low-density a-SiO2, one CO2 molecule, lowest-energy interstitial site of one cell, centre 3.18 Å from the nearest pristine host atom, shortest nonbonded contact O···O 2.97 Å, static configuration
functional: r²SCAN+rVV10
remark: the glass is a bond-switching model
7th highest harmonic frequency from the guest-only partial Hessian: 60 1/cm
8th highest harmonic frequency from the guest-only partial Hessian: 40 1/cm